First-principles data

Q: What does PBEsol+DMFT give for MnFe4 (C2/m) (biaxial ε∥ = +3.6%, (001) plane)?
A: The calculated Eg is 0.00 eV.